DFT results

Crystal; Symmetry; System; Method; Remark; Result
Mo2Rh3; P-3m1; -; DFT-PBEsol; -; D(E) averaged from about 0.2 eV below to about 0.2 eV above EF 1.313 states/eV per atom
TiPtSi4; Amm2; -; DFT (r2SCAN); -; D(E) averaged from about 0.2 eV below to about 0.2 eV above EF 0.471 states/eV per atom
Zr6NiTe2; P-62m; under biaxial strain of +3.6% in the (0001) plane, other dimensions fixed; DFT (LDA); -; D(E) averaged from about 0.2 eV below to about 0.2 eV above EF 0.698 states/eV per atom
Mg3CuCl8; -; ultrathin sheet, ε_biax = +1.6% in plane; DFT-PBEsol; -; "D(E) averaged from about 0.2 eV below to about 0.2 eV above EF 0.357 states/eV per atom; spin polarization near EF -98.18 %; highest spin magnetic moment among all atomic sites 0.498 μB"
Ti3PdSi4; Pm; ε_biax = -1% in the (001) plane; DFT-PBEsol; -; "D(E) averaged from about 0.2 eV below to about 0.2 eV above EF 0.689 states/eV per atom; strain energy 1.704 meV atom⁻¹; average in-plane stress (σxx + σyy)/2 (tensile > 0) -1.855 GPa"
Mg3Lu; Pm-3m; -; PW91; -; "D(E) averaged from about 0.2 eV below to about 0.2 eV above EF 0.781 states/eV per atom; avg. Fermi velocity vF 5.412 10⁵ m/s"
Pb2FeSe2Te; P3m1; -; vdW-DF-cx; -; "D(E) averaged from about 0.2 eV below to about 0.2 eV above EF 0.787 states/eV per atom; spin polarization near EF -93.49 %; highest spin magnetic moment among all atomic sites 3.337 μB"
Mn2PtNi5; Pmmm; ε = +2% along [100], all other strain components zero; WC; -; "D(E) averaged from about 0.2 eV below to about 0.2 eV above EF 1.111 states/eV per atom; spin polarization near EF 14.82 %; highest spin magnetic moment among all atomic sites 3.141 μB"
PdNi3Si4; Pm; ε_biax = +1% in the (001) plane; DFT (LDA); -; "D(E) averaged from about 0.2 eV below to about 0.2 eV above EF 0.268 states/eV per atom; strain energy 2.076 meV atom⁻¹; average in-plane stress (σxx + σyy)/2 (tensile > 0) 2.748 GPa"
ZrNi4Sn; F-43m; -; rev-vdW-DF2; -; D(E) averaged from about 0.2 eV below to about 0.2 eV above EF 1.006 states/eV per atom
PbVN2; R-3m; -; RPBE; doubtful; D(E) averaged from about 0.2 eV below to about 0.2 eV above EF 0.315 states/eV per atom
CuIn3; Immm; -; DFT-PBEsol; -; D(E) averaged from about 0.2 eV below to about 0.2 eV above EF 0.382 states/eV per atom
Pd3HgC; Pm-3m; -; optB88-vdW; -; D(E) averaged from about 0.2 eV below to about 0.2 eV above EF 0.697 states/eV per atom
TiNiSi2; P4/mmm; -; DFT (r2SCAN); -; D(E) averaged from about 0.2 eV below to about 0.2 eV above EF 0.458 states/eV per atom
Ge9C; R3m; -; DFT (r2SCAN); -; D(E) averaged from about 0.2 eV below to about 0.2 eV above EF 0.066 states/eV per atom
TiMn5Sn2; Amm2; ε_biax = -1.5% in the (100) plane; DFT-PBE; doubtful; "D(E) averaged from about 0.2 eV below to about 0.2 eV above EF 0.746 states/eV per atom; spin polarization near EF -11.24 %; highest spin magnetic moment among all atomic sites 2.216 μB; strain energy 5.672 meV atom⁻¹; average in-plane stress (σxx + σyy)/2 (tensile > 0) -4.126 GPa"
Mn3Ir; P6_3/mmc; -1.5% [1-100] uniaxial strain; PBE+SOC; -; D(E) averaged from about 0.2 eV below to about 0.2 eV above EF 1.096 states/eV per atom
TaMoN2; P3m1; +1% [0001] uniaxial strain; DFT (r2SCAN); -; D(E) averaged from about 0.2 eV below to about 0.2 eV above EF 0.310 states/eV per atom
CsCl-type LiAu; -; +1.2% [001]/[110] shear strain; DFT-PBE; -; "D(E) averaged from about 0.2 eV below to about 0.2 eV above EF 0.238 states/eV per atom; avg. Fermi velocity vF 11.12 10⁵ m/s; strain energy 0.243 meV atom⁻¹; tangential stress 0.471 GPa"
ordered Zn0.875Mg0.125; P-6m2; -; DFT (r2SCAN); -; D(E) averaged from about 0.2 eV below to about 0.2 eV above EF 0.211 states/eV per atom
W2CoNi; Pmmm; -; DFT-PBE; -; "D(E) averaged from about 0.2 eV below to about 0.2 eV above EF 0.704 states/eV per atom; avg. Fermi velocity vF 3.781 10⁵ m/s; G_Hill 120.1 GPa; isotropic Young's modulus in the Voigt–Reuss–Hill (VRH) scheme 313.9 GPa; orientationally averaged unscreened plasma frequency 5.429 eV; ⟨ρλ⟩ (orientational average) 9.310 10⁻¹⁶ Ω m²"
Ti3Nb3C4; P-3m1; at 2.5 GPa; vdW-DF; -; D(E) averaged from about 0.2 eV below to about 0.2 eV above EF 0.465 states/eV per atom
TaP; P-6m2; -; LDA+SOC; -; D(E) averaged from about 0.2 eV below to about 0.2 eV above EF 0.144 states/eV per atom
Hf2Zr3Pb; P-6m2; -; rSCAN; -; D(E) averaged from about 0.2 eV below to about 0.2 eV above EF 0.680 states/eV per atom
FeNiTe2; P-3m1; ε_biax = -3.6% in the (11-20) plane; DFT-PBE; -; "D(E) averaged from about 0.2 eV below to about 0.2 eV above EF 0.881 states/eV per atom; avg. Fermi velocity vF 3.219 10⁵ m/s; strain energy 29.22 meV atom⁻¹; average in-plane stress (σxx + σyy)/2 (tensile > 0) -7.427 GPa"
BaSrZnAs2; P3m1; -; WC; doubtful; D(E) averaged from about 0.2 eV below to about 0.2 eV above EF 0.180 states/eV per atom
Co6HgSn; R-3m; -; DFT-PBEsol; -; "D(E) averaged from about 0.2 eV below to about 0.2 eV above EF 1.436 states/eV per atom; spin polarization near EF -70.63 %; highest spin magnetic moment among all atomic sites 1.716 μB"
Sr2ZrRuO6; C2/m; -1.5% [100] uniaxial strain; DFT-PBEsol; -; "D(E) averaged from about 0.2 eV below to about 0.2 eV above EF 0.258 states/eV per atom; spin polarization near EF -94.75 %; highest spin magnetic moment among all atomic sites 1.056 μB; strain energy 1.801 meV atom⁻¹; axial stress under uniaxial loading (tensile positive) -2.916 GPa"
Ba2RuNbO6; P4/mmm; -; vdW-DF2; -; "D(E) averaged from about 0.2 eV below to about 0.2 eV above EF 0.290 states/eV per atom; spin polarization near EF -44.24 %; highest spin magnetic moment among all atomic sites 0.810 μB"
Ce3Tl; Pm-3m; -; DFT (r2SCAN); -; "D(E) averaged from about 0.2 eV below to about 0.2 eV above EF 1.657 states/eV per atom; avg. Fermi velocity vF 1.012 10⁵ m/s; spin polarization near EF 67.31 %; highest spin magnetic moment among all atomic sites 1.276 μB"
ZrIn8; I4/mmm; -; DFT (LDA); -; D(E) averaged from about 0.2 eV below to about 0.2 eV above EF 0.732 states/eV per atom
PdAu; R-3m; -; TPSS; doubtful; D(E) averaged from about 0.2 eV below to about 0.2 eV above EF 0.622 states/eV per atom